Calculated properties

HSE06 predicts that NaIrF5 (space group C2/c) has a theoretical energy gap of 2.36 eV.
r²SCAN gives HfFe6Ga6 (space group No. 71) a maximum ρλ over the transport axes of 25.2 ×10⁻¹⁶ Ω m² and a spin polarization of the current of 54 %.
r2SCAN + spin-orbit coupling predicts that TiW (space group No. 227) has an orbital moment per Ti atom (M ∥ a) of -0.050 Bohr magnetons and an orbital moment per W atom (M ∥ a) of -0.013 Bohr magnetons.
r2SCAN+U predicts that K2NiZr2F12·6H2O (space group No. 14) has a hole mass along the a-axis of 5.8 m_e.
r2SCAN+rVV10 gives C16H10ClNO2 (space group No. 2) an absolute value of the nuclear quadrupole coupling constant of chlorine of 68.0 MHz and a position of the highest-frequency peak in the chlorine NQR spectrum of 34.1 MHz.
r2SCAN+rVV10 gives C11H11ClN2Sn (space group No. 2) a tin electric field gradient (Vzz) of -29.7 ×10²¹ V/m², a Sn quadrupolar asymmetry parameter ηQ of 0.19, a chlorine electric field gradient (Vzz) of 11.1 ×10²¹ V/m², a Cl quadrupolar asymmetry parameter ηQ of 0.15, an absolute value of the nuclear quadrupole coupling constant of chlorine of 21.9 MHz and a position of the highest-frequency peak in the chlorine NQR spectrum of 11.0 MHz.
r2SCAN+U gives Ba3Mn2Ge4O14 (space group No. 5) an elastic stiffness C44 of 45.8 GPa, an elastic stiffness C55 of 51.5 GPa, an elastic stiffness C66 of 3.6 GPa, an elastic stiffness C15 of 3.1 GPa, an elastic stiffness C25 of -7.8 GPa and an elastic stiffness C35 of 10.9 GPa.
r2SCAN+rVV10 predicts that Cs3Rb2NaAs2 (space group No. 156) has a sodium electric field gradient (Vzz) of -1.35 ×10²¹ V/m², a Na quadrupolar asymmetry parameter ηQ of 0.00, an absolute value of the nuclear quadrupole coupling constant of sodium of 3.39 MHz and a position of the highest-frequency peak in the sodium NQR spectrum of 1.69 MHz.